{"formula": "cubic Cs2MgVF6", "sg": "Fm-3m", "xc": "r²SCAN+U", "magnetization M [μB per atom]": 0.30}
{"formula": "rhombohedral La2MgN", "sg": "R3m", "xc": "r²SCAN+rVV10", "magnetization M [μB per atom]": 0.18}
{"formula": "tetragonal Tl9GdSe6", "sg": "I4/m", "xc": "r²SCAN+rVV10", "magnetization M [μB per atom]": 0.44}
{"formula": "cubic NbMnCoRu", "sg": "F-43m", "xc": "r2SCAN meta-GGA", "magnetization M [μB per atom]": 1.26}
{"formula": "orthorhombic Rb2CoMnS4", "sg": "Fddd", "xc": "r²SCAN+rVV10", "magnetization M [μB per atom]": 0.00}
{"formula": "orthorhombic Ni2Ir", "sg": "Immm", "xc": "r2SCAN meta-GGA", "magnetization M [μB per atom]": 0.81}
{"formula": "monoclinic Mn2HfTe4", "sg": "C2/m", "xc": "r²SCAN+rVV10", "magnetization M [μB per atom]": 0.00}
{"formula": "CoH2Br2", "sg": "C2/m", "xc": "r²SCAN+U+rVV10", "magnetization M [μB per atom]": 0.60}
{"formula": "monoclinic Y2NiFeO6", "sg": "P2_1/c", "xc": "r²SCAN+U", "magnetization M [μB per atom]": 0.60}
{"formula": "triclinic Ag2MnAuCl8", "sg": "P-1", "xc": "r²SCAN+U", "magnetization M [μB per atom]": 0.33}
{"formula": "trigonal RbAgPuCl6", "sg": "P-31c", "xc": "r²SCAN+U", "magnetization M [μB per atom]": 0.44}
{"formula": "tetragonal CaCo4As2", "sg": "P4_2/mnm", "xc": "r2SCAN meta-GGA", "magnetization M [μB per atom]": 0.94}